Computed values

HSE run on iron(III) niobate (FeNbO4) (C2/m) finished: phonon mean free path at 50% cumulative lattice thermal conductivity at 300 K (BTE, HSE06) = 46.0 nm, 4-phonon scattering normalised by total scattering for heat-transporting modes at 300 K (phonon Boltzmann equation, HSE06 hybrid DFT) = 6.3 %, κL/κL,bulk for a grain size of 50 nm (HSE06, 300 K) = 53.3 %
HSE run on orthorhombic nickel arsenate finished: phonon mean free path at 50% cumulative lattice thermal conductivity at 300 K (BTE, HSE06) = 68.5 nm, 4-phonon scattering normalised by total scattering for heat-transporting modes at 300 K (phonon Boltzmann equation, HSE06 hybrid DFT) = 2.8 %, increase in lattice thermal conductivity on isotopic purification at 300 K (HSE06) = 0.87 %
HSE run on Hf3Al3N (Fd-3m) finished: phonon mean free path at 50% cumulative lattice thermal conductivity at 300 K (BTE, HSE06) = 51.3 nm, 4-phonon scattering normalised by total scattering for heat-transporting modes at 300 K (phonon Boltzmann equation, HSE06 hybrid DFT) = 2.7 %
HSE run on LiCa2FeN2 (P4_2/mnm) finished: phonon mean free path at 50% cumulative lattice thermal conductivity at 300 K (BTE, HSE06) = 22.9 nm, 4-phonon scattering normalised by total scattering for heat-transporting modes at 300 K (phonon Boltzmann equation, HSE06 hybrid DFT) = 8.2 %
HSE run on SrGaN (P4/nmm) finished: phonon mean free path at 50% cumulative lattice thermal conductivity at 300 K (BTE, HSE06) = 5.6 nm, 4-phonon scattering normalised by total scattering for heat-transporting modes at 300 K (phonon Boltzmann equation, HSE06 hybrid DFT) = 27.9 %
HSE run on Cr2UO6 (P-31m) finished: phonon mean free path at 50% cumulative lattice thermal conductivity at 300 K (BTE, HSE06) = 79.5 nm, 4-phonon scattering normalised by total scattering for heat-transporting modes at 300 K (phonon Boltzmann equation, HSE06 hybrid DFT) = 2.0 %
HSE run on Sc3CrO6 (R-3) finished: phonon mean free path at 50% cumulative lattice thermal conductivity at 300 K (BTE, HSE06) = 64.1 nm, 4-phonon scattering normalised by total scattering for heat-transporting modes at 300 K (phonon Boltzmann equation, HSE06 hybrid DFT) = 2.4 %
HSE run on Ga2BiP (I-42d) finished: phonon mean free path at 50% cumulative lattice thermal conductivity at 300 K (BTE, HSE06) = 230.6 nm, 4-phonon scattering normalised by total scattering for heat-transporting modes at 300 K (phonon Boltzmann equation, HSE06 hybrid DFT) = 11.9 %
HSE run on FeO (C2/c) finished: phonon mean free path at 50% cumulative lattice thermal conductivity at 300 K (BTE, HSE06) = 15.6 nm, 4-phonon scattering normalised by total scattering for heat-transporting modes at 300 K (phonon Boltzmann equation, HSE06 hybrid DFT) = 8.1 %
HSE run on MgHg4Te5 (I-4m2) finished: phonon mean free path at 50% cumulative lattice thermal conductivity at 300 K (BTE, HSE06) = 44.8 nm, 4-phonon scattering normalised by total scattering for heat-transporting modes at 300 K (phonon Boltzmann equation, HSE06 hybrid DFT) = 37.9 %
HSE run on LaCoPO (P4/nmm) finished: phonon mean free path at 50% cumulative lattice thermal conductivity at 300 K (BTE, HSE06) = 48.7 nm, 4-phonon scattering normalised by total scattering for heat-transporting modes at 300 K (phonon Boltzmann equation, HSE06 hybrid DFT) = 5.8 %
HSE run on Y2SnSe (I4_1/amd) finished: phonon mean free path at 50% cumulative lattice thermal conductivity at 300 K (BTE, HSE06) = 35.8 nm, 4-phonon scattering normalised by total scattering for heat-transporting modes at 300 K (phonon Boltzmann equation, HSE06 hybrid DFT) = 14.6 %, increase in lattice thermal conductivity on isotopic purification at 300 K (HSE06) = 3.3 %
HSE run on CaV2O5 (Pmmn) finished: phonon mean free path at 50% cumulative lattice thermal conductivity at 300 K (BTE, HSE06) = 10.0 nm, 4-phonon scattering normalised by total scattering for heat-transporting modes at 300 K (phonon Boltzmann equation, HSE06 hybrid DFT) = 8.6 %
HSE run on Cr5(PO4)4 (P-1) finished: phonon mean free path at 50% cumulative lattice thermal conductivity at 300 K (BTE, HSE06) = 34.2 nm, 4-phonon scattering normalised by total scattering for heat-transporting modes at 300 K (phonon Boltzmann equation, HSE06 hybrid DFT) = 15.9 %
HSE run on Na4Cu3FeO8 (R-3m) finished: phonon mean free path at 50% cumulative lattice thermal conductivity at 300 K (BTE, HSE06) = 32.2 nm, 4-phonon scattering normalised by total scattering for heat-transporting modes at 300 K (phonon Boltzmann equation, HSE06 hybrid DFT) = 5.1 %, increase in lattice thermal conductivity on isotopic purification at 300 K (HSE06) = 0.72 %
HSE run on alpha-cobalt sulfate finished: phonon mean free path at 50% cumulative lattice thermal conductivity at 300 K (BTE, HSE06) = 11.1 nm, 4-phonon scattering normalised by total scattering for heat-transporting modes at 300 K (phonon Boltzmann equation, HSE06 hybrid DFT) = 11.2 %
HSE run on distrontium cuprate (Sr2CuO3) (Immm) finished: phonon mean free path at 50% cumulative lattice thermal conductivity at 300 K (BTE, HSE06) = 27.4 nm, 4-phonon scattering normalised by total scattering for heat-transporting modes at 300 K (phonon Boltzmann equation, HSE06 hybrid DFT) = 5.7 %
HSE run on nickel oxide (NiO) (Fm-3m) finished: phonon mean free path at 50% cumulative lattice thermal conductivity at 300 K (BTE, HSE06) = 165.3 nm, 4-phonon scattering normalised by total scattering for heat-transporting modes at 300 K (phonon Boltzmann equation, HSE06 hybrid DFT) = 10.0 %, increase in lattice thermal conductivity on isotopic purification at 300 K (HSE06) = 3.52 %